1. VIr2Te3Se3 (space group Cm): PBEsol density of states within about 0.4 eV of the Fermi energy 0.520 states/eV per atom, spin polarisation near the Fermi level 26.42 %, highest spin magnetic moment among all atomic sites 1.120 μ_B, energy of mixing ΔE$_{mix}$ (reference states: VIr$_{2}$Te$_{6}$ and VIr$_{2}$Se$_{6}$, both in space group C2/m) 18.23 meV/atom
2. CaAu (space group Cmcm), neutral point defect V$_{\mathrm{Au}}$, 24-atom cell: HSE06 density of states within about 0.4 eV of the Fermi energy 0.450 states/eV per atom
3. AlB2-type NbB$_{2}$ (space group P6/mmm), point defect La$_{\mathrm{Nb}}$, 1 in 8: PBEsol density of states within about 0.4 eV of the Fermi energy 0.339 states/eV per atom
4. Sr4SiGe3 (space group Pmm2), Al substituting for Ge (site 1 of 3), 1 in 12: HSE06 density of states within about 0.4 eV of the Fermi energy 0.253 states/eV per atom
5. TiPd$_{9}$Al$_{2}$ (space group P4/mmm), neutral point defect V$_{\mathrm{Ti}}$, 48-atom cell: PBEsol density of states within about 0.4 eV of the Fermi energy 0.719 states/eV per atom
6. Sc$_{4}$ZrCu (space group P4/mmm), point defect Ni$_{\mathrm{Cu}}$, 1 in 4: r2SCAN+rVV10+SOC density of states within about 0.4 eV of the Fermi energy 1.194 states/eV per atom
7. Heusler FeCo$_{2}$Ge, point defect Cr$_{\mathrm{Fe}}$, 1 in 8: PBEsol density of states within about 0.4 eV of the Fermi energy 1.034 states/eV per atom, spin polarisation near the Fermi level -59.81 %, total magnetic moment per cell 43.09 μ_B, highest spin magnetic moment among all atomic sites 2.834 μ_B
8. BaIr2BP (space group I4mm), neutral Ir vacancy, 25-atom cell: vdW-DF density of states within about 0.4 eV of the Fermi energy 0.371 states/eV per atom
9. Zr$_{3}$FeAl$_{3}$Si$_{2}$ (space group P31m): vdW-DF3-opt2 density of states within about 0.4 eV of the Fermi energy 0.651 states/eV per atom
10. Cu$_{2}$Te (space group C2/m), neutral point defect V$_{\mathrm{Cu}}$ (9-fold site), 24-atom cell: optB88-vdW density of states within about 0.4 eV of the Fermi energy 0.249 states/eV per atom
11. Cu$_{2}$GeTe$_{3}$ (space group Cm), point defect Mg$_{\mathrm{Cu}}$, 1 in 10: r2SCAN+rVV10 density of states within about 0.4 eV of the Fermi energy 0.198 states/eV per atom
12. BaSr$_{2}$Y$_{3}$Ag$_{3}$In$_{3}$ (space group Imm2): HSE06 density of states within about 0.4 eV of the Fermi energy 0.535 states/eV per atom
13. LiNbO3-type LiReO$_{3}$: HSE06 density of states within about 0.4 eV of the Fermi energy 0.342 states/eV per atom
14. Bi$_{3}$Te$_{2}$Se$_{2}$ (space group C2/m), point defect Br$_{\mathrm{Se}}$, 10% Br: PBEsol density of states within about 0.4 eV of the Fermi energy 0.391 states/eV per atom
15. GdNiZn (space group P31m), point defect Ag$_{\mathrm{Ni}}$ (9-fold site), 1 in 9: r2SCAN density of states within about 0.4 eV of the Fermi energy 0.642 states/eV per atom, spin polarisation near the Fermi level 8.46 %, total magnetic moment per cell 66.72 μ_B, highest spin magnetic moment among all atomic sites 6.904 μ_B
16. UPtGa$_{5}$ (space group P4/mmm), point defect Al$_{\mathrm{Ga}}$ (12-fold site), 20% Al: MS-B86bl (remark: not the ground state) density of states within about 0.4 eV of the Fermi energy 0.934 states/eV per atom, spin polarisation near the Fermi level 36.02 %, total magnetic moment per cell 0.724 μ_B, highest spin magnetic moment among all atomic sites 0.738 μ_B
17. Ca$_{2}$CoCuN$_{2}$ (space group Pmmm): PBEsol density of states within about 0.4 eV of the Fermi energy 0.433 states/eV per atom, highest spin magnetic moment among all atomic sites 0.806 μ_B
18. NbMoSi$_{2}$C$_{4}$ (space group P3m1): r2SCAN+SOC density of states within about 0.4 eV of the Fermi energy 0.443 states/eV per atom
19. CrCo8 (space group I4/mmm): PBEsol (remark: doubtful) density of states within about 0.4 eV of the Fermi energy 1.265 states/eV per atom, spin polarisation near the Fermi level -45.01 %, highest spin magnetic moment among all atomic sites 1.610 μ_B
20. WMo$_{2}$Cr (space group P4/mmm), point defect Nb$_{\mathrm{Mo}}$, 1 in 16: rev-vdW-DF2 density of states within about 0.4 eV of the Fermi energy 0.710 states/eV per atom
21. SnGe (space group P$\bar{1}$), point defect In$_{\mathrm{Sn}}$ (site 2 of 3), 1 in 12: r2SCAN+SOC density of states within about 0.4 eV of the Fermi energy 0.174 states/eV per atom
22. B1 HfN: HSE06 density of states within about 0.4 eV of the Fermi energy 0.244 states/eV per atom
23. ZrNbB$_{2}$ (space group Amm2), neutral point defect Nb$_{\mathrm{Zr}}$, 28-atom cell: r2SCAN density of states within about 0.4 eV of the Fermi energy 0.341 states/eV per atom
24. MgPt2In (space group P4/mmm), Zn substituting for In, 1 in 8: r2SCAN+SOC density of states within about 0.4 eV of the Fermi energy 0.250 states/eV per atom
25. Cu$_{3}$AsS$_{2}$Se$_{2}$ (space group Fmm2), point defect Sb$_{\mathrm{As}}$, 1 in 4: PBEsol density of states within about 0.4 eV of the Fermi energy 0.367 states/eV per atom
26. MgZn6Ga2 (space group Immm), neutral Mg interstitial, 27-atom cell: r2SCAN density of states within about 0.4 eV of the Fermi energy 0.262 states/eV per atom
27. CrO$_{2}$ (space group Pnma): LAK density of states within about 0.4 eV of the Fermi energy 0.321 states/eV per atom, spin polarisation near the Fermi level 100 %, highest spin magnetic moment among all atomic sites 2.320 μ_B
28. ScHfAg4 (space group P4/mmm): PBEsol density of states within about 0.4 eV of the Fermi energy 0.408 states/eV per atom
29. Ba$_{2}$Au$_{5}$As$_{3}$ (space group C222), point defect Pb$_{\mathrm{Au}}$ (site 4 of 4), 1 in 15: SCAN+rVV10 density of states within about 0.4 eV of the Fermi energy 0.354 states/eV per atom
30. ScZr$_{2}$ZnN (space group P4/mmm): r2SCAN+D3(BJ) density of states within about 0.4 eV of the Fermi energy 0.432 states/eV per atom
31. LaYRu$_{4}$ (space group F$\bar{4}$3m), point defect Pt$_{\mathrm{Ru}}$, 1 in 16: r2SCAN density of states within about 0.4 eV of the Fermi energy 1.146 states/eV per atom
32. Sr$_{5}$Ag$_{3}$ (space group Fmmm), point defect Ba$_{\mathrm{Sr}}$ (4-fold site), 1 in 20: optB88-vdW density of states within about 0.4 eV of the Fermi energy 0.694 states/eV per atom